PBEsol predicts that an ultrathin sheet of InSb3Te6 (remark: doubtful) has an ionization energy of 5.17 eV. PBE0 gives TiC2O6 (space group #21) a theoretical minimum direct energy gap of 5.105 eV. PBE0@PBE predicts that GaAl5P6 (space group #8) (+3% biaxial strain in the (100) plane) has a theoretical minimum direct energy gap of 2.943 eV. MS2 gives CdZnIn4O8 (space group #216) (+0.75% uniaxial strain along [001]) a theoretical minimum direct energy gap of 1.311 eV.